Computed values

Calculations on monoclinic RbAuSeS2 in C2/c with r2SCAN+rVV10 shifted to the HSE06 gap yield a refractive index at 589 nm (at 18° from c) of 2.41, a refractive index at 589 nm (along b) of 2.49 and a refractive index at 589 nm (at 35° from a) of 2.99.